Calculated properties

According to DFT-r2SCAN, Al₂NP in P3m1, trigonal (under biaxial strain of -1% in the (0001) plane) has a mean atomic volume of 14.7 Å3/atom.
According to MACE-MPA-0 (machine-learned potential), SbGaAs₂ in Cm, monoclinic has a mean atomic volume of 27.2 Å3/atom.